According to LAK on r2SCAN geometries, an O atom (bonded to 1 In, 1 Ga and 1 Zn; 3.67 Å from the defect) at interstitial H (charge -1; as a hydroxyl; nearest metals Ga at 2.3 Å, Zn at 2.4 Å, Zn at 2.5 Å, Zn at 2.6 Å and Zn at 2.6 Å) in a-In–Ga–Zn–O with cation ratio In:Ga:Zn = 1:3:6 (remark: such values missed their lab check; a learned potential made the glass; metals trap two of the electrons, and in HSE06 such forms are almost never as stable as charge +1; includes a lasting rearrangement of the glass) has a NQCC C_Q for ¹⁷O of 4.11 MHz.